Calculations on amorphous Ge50Si14Se21Te15 with r2SCAN with HSE06's shift (remark: a learned potential made the glass) yield a n at 1550 nm of 4.086.
Calculations on amorphous Si-H (37 at.% H, balance Si, density 1.960 g/cm³) with r2SCAN meta-GGA (remark: a learned potential made the glass) yield a static dielectric constant ε0 of 11.1.
Calculations on amorphous Nb67Ta33 oxide with r2SCAN with HSE06's shift (remark: a learned potential made the glass) yield a calculated Tauc band gap of 4.18 eV.
With r2SCAN with HSE06's shift, we obtain for amorphous Al₀.₇₃Si₀.₁₆Ti₀.₁₁O₁.₆₃₅ (remark: a learned potential made the glass) a calculated Tauc band gap of 4.51 eV and a n at 633 nm of 1.714.